First-principles data

Task: estimate the DFT-HSE06 result for an atomically thin sheet of PbO (same cell size and shape as SnO).
Answer: computed energy band gap 3.82 eV